First-principles data

* Hf3Zr2S10, sheet, +1.5% uniaxial strain along a shortest lattice vector: RPBE directionally averaged hole effective mass (harmonic mean) 0.265 m₀
* Al4Se3S in P3m1: r²SCAN+D4 directionally averaged hole effective mass (harmonic mean) 0.549 m₀
* PbZnSSe in #156: LDA directionally averaged hole effective mass (harmonic mean) 0.705 m₀
* Ge2Sc2Te5 in P-3m1, +1% uniaxial strain along [1-100]: rVV10 directionally averaged hole effective mass (harmonic mean) 0.741 m₀, ΔE vs. the undeformed cell 0.574 meV per atom, σ (uniaxial, tension positive) 0.620 GPa